Simulation summary

## Mg7Zn56GeO64 (space group Cm)
r2SCAN meta-GGA results
magnetic moment per atom: 0.0 μB per atom

## NiSb2O6 (space group P42/mnm)
r2SCAN+U results
magnetic moment per atom: 0.0 μB per atom

## In<sub>16</sub>CAs<sub>15</sub> (space group I-43m)
r2SCAN+rVV10 results
magnetic moment per atom: 0.0 μB per atom

## Ba3ZnO4 (space group Pnma)
HSE06 hybrid DFT results
magnetic moment per atom: 0.0 μB per atom

## Hf3N2 (space group P63mc)
r2SCAN+rVV10 results
magnetic moment per atom: 0.0 μB per atom

## W<sub>2</sub>GaC (tungsten gallium carbide) (space group P6<sub>3</sub>/mmc)
r2SCAN meta-GGA results
magnetic moment per atom: 0.0 μB per atom

## ordered ZnSe<sub>0.75</sub>S<sub>0.25</sub> (space group I-42m)
r2SCAN+rVV10 results
magnetic moment per atom: 0.0 μB per atom

## TbPtSn (space group P-62m)
r2SCAN meta-GGA results
remark: 4f moments left out
magnetic moment per atom: 0.0 μB per atom

## Gd<sub>2</sub>Zn intermetallic (space group I4/mmm)
r2SCAN meta-GGA results
magnetic moment per atom: 5.3 μB per atom

## Ca<sub>2</sub>V<sub>2</sub>O<sub>7</sub> (calcium vanadium oxide) (space group P-1)
HSE06 hybrid DFT results
magnetic moment per atom: 0.0 μB per atom

## orthorhombic K<sub>3</sub>SbS<sub>4</sub>
r2SCAN+rVV10 results
magnetic moment per atom: 0.0 μB per atom

## Zr<sub>3</sub>CuGa<sub>3</sub> intermetallic (space group Cmcm)
r2SCAN meta-GGA results
magnetic moment per atom: 0.0 μB per atom

## NaSnO<sub>5</sub>As (space group C2/c)
r2SCAN+rVV10 results
magnetic moment per atom: 0.0 μB per atom

## PtIn<sub>12</sub>V<sub>3</sub>O<sub>28</sub> (platinum indium vanadium oxide) (space group P1)
r2SCAN meta-GGA results
magnetic moment per atom: 0.0 μB per atom

## Ti2Zn2In (space group Cmmm)
r2SCAN meta-GGA results
remark: the magnetic order is undecided
magnetic moment per atom: 0.0 μB per atom

## Sr<sub>2</sub>OsH<sub>6</sub> (strontium osmium hydride) (space group Fm-3m)
r2SCAN meta-GGA results
magnetic moment per atom: 0.0 μB per atom

## VCdO<sub>3</sub>Cl (space group Pnma)
r2SCAN+rVV10 results
magnetic moment per atom: 0.0 μB per atom

## HfBr (hafnium bromide) (space group R-3m)
r2SCAN+D4 results
magnetic moment per atom: 0.0 μB per atom

## ordered Sr<sub>0.125</sub>Ca<sub>0.875</sub>Ge<sub>2</sub>O<sub>5</sub> (space group C2)
HSE06 hybrid DFT results
magnetic moment per atom: 0.0 μB per atom

## Mg<sub>2</sub>BN<sub>2</sub>Cl (space group C2/c)
r2SCAN meta-GGA results
magnetic moment per atom: 0.0 μB per atom

## Ca3PbTi4O12 (space group Pm)
r2SCAN meta-GGA results
magnetic moment per atom: 0.0 μB per atom

## Ca3La3Pt4 (space group R-3)
r2SCAN+rVV10 results
magnetic moment per atom: 0.0 μB per atom

## BiScTe<sub>3</sub> (bismuth scandium telluride) (space group R3m)
r2SCANh results
magnetic moment per atom: 0.0 μB per atom

## La<sub>2</sub>O<sub>2</sub>Te (space group I4/mmm)
HSE06 hybrid DFT results
magnetic moment per atom: 0.0 μB per atom

## Fe<sub>8</sub>Cu<sub>16</sub>SbSi<sub>7</sub>Se<sub>32</sub> (space group C2)
r2SCAN meta-GGA results
remark: the magnetic order is undecided
magnetic moment per atom: 0.0 μB per atom

## Ag2HgSe2 (space group P21/c)
r2SCAN+rVV10 results
magnetic moment per atom: 0.0 μB per atom

## Zr<sub>7</sub>Co<sub>3</sub> intermetallic (space group P6<sub>3</sub>mc)
BEEF-vdW results
magnetic moment per atom: 0.0 μB per atom

## CsHg (space group P-1)
r2SCAN+rVV10 results
magnetic moment per atom: 0.0 μB per atom

## Ni<sub>2</sub>V<sub>4</sub>O<sub>9</sub> (nickel vanadium oxide) (space group Cc)
r2SCAN+U results
remark: the magnetic order is undecided
magnetic moment per atom: 0.1 μB per atom

## Zn2TeO5 (space group C2/c)
HSE06 hybrid DFT results
magnetic moment per atom: 0.0 μB per atom

## Ag<sub>16</sub>Si<sub>7</sub>CS<sub>24</sub> (space group P1)
r2SCANh results
magnetic moment per atom: 0.0 μB per atom

## ErPaO<sub>4</sub> (erbium protactinium oxide) (space group P4/mmm)
r2SCAN meta-GGA results
remark: 4f moments left out
magnetic moment per atom: 0.0 μB per atom